First-principles data

When Cs2LiInP2 (space group Ibam) is calculated with r²SCAN+rVV10, the mean atomic volume is 28.7 Å^3/atom. When Sr3La3Si4 (space group Amm2) is calculated with r2SCAN, the mean atomic volume is 29.8 Å^3/atom. We ran r2SCAN on ZnIn2Ga6 (space group P2/m) and found that its mean atomic volume is 19.6 Å^3/atom. When Ni2AsSe3 (space group P-3m1) is calculated with r²SCAN+rVV10, the mean atomic volume is 17.4 Å^3/atom. We ran r²SCAN+U on Mg2MnTaO6 (space group P21/m) and found that its mean atomic volume is 10.4 Å^3/atom. We ran r2SCAN on YNi5Sn2 (space group Immm) and found that its mean atomic volume is 15.8 Å^3/atom. When Cs4Pb3Cl10 (space group I4/mmm) is calculated with r²SCAN+rVV10, the mean atomic volume is 36.6 Å^3/atom. When WRuB4 (space group P-6m2) is calculated with r2SCAN, the mean atomic volume is 9.2 Å^3/atom. When Na2AgScCl6 (space group R3) is calculated with r²SCAN+rVV10, the mean atomic volume is 23.6 Å^3/atom. We ran r2SCAN on SrZn2Ge2 (space group C2/m) and found that its mean atomic volume is 20.2 Å^3/atom. We ran r²SCAN+rVV10 on Na2Sc2UTe6 (space group C2/m) and found that its mean atomic volume is 31.6 Å^3/atom. When Rb2Ce2Se5 (space group Cmce) is calculated with r²SCAN+rVV10, the mean atomic volume is 29.5 Å^3/atom. We ran r²SCAN+rVV10 on InNb3Te3 (space group P21/m) and found that its mean atomic volume is 25.1 Å^3/atom. We ran r2SCAN on HfTiMn2Ir2Al2 (space group P-4m2) and found that its mean atomic volume is 15.1 Å^3/atom. When P2N7H12Cl (space group P-1) is calculated with r²SCAN+rVV10, the mean atomic volume is 9.2 Å^3/atom. We ran r2SCAN on RaCoAm2S5 (space group I4/mcm) and found that its mean atomic volume is 23.1 Å^3/atom.